Simulation summary

Calculations on PtHf23N12 (space group Pmm2, #25) with r2SCAN yield a crystallographic density Dx of 13.48 g/cc, an E_hull (compound itself excluded from the hull) of 160 meV atom⁻¹, a cohesive energy Ec of 7.09 eV/atom and a density of states at the Fermi level of 0.41 per eV per atom.
With r2SCAN, we obtain for Mn4Fe3Al (space group R-3m, #166) an E_form of 0.05 eV/atom.
Calculations on a (010)-oriented surface of Bi2O2S (bismuth oxysulfide) (space group Pnnm, #58) with r2SCAN yield a specific surface energy of 0.45 J/m^2.
Calculations on Tl2TeO2F4 (space group C2/m, #12) with r²SCAN+rVV10 yield a calculated smallest valence-to-conduction band separation at the same k-point of 3.56 eV and a bandgap calculated with spin–orbit coupling (SOC) of 3.12 eV.